Simulation summary

formula & space group & theory & mean electron mass [m_e] \\
\hline
ZrTi$_{2}$GeO$_{8}$ & P2, #3 & LDA & 0.91 \\